DFT results

We ran r²SCAN+rVV10 on Ge2TeSe [R3m] and found that its cell volume per atom is 25.0 Å^3/atom.

We ran r²SCAN+U+rVV10 on V2CuF12 [P-1] and found that its cell volume per atom is 11.9 Å^3/atom.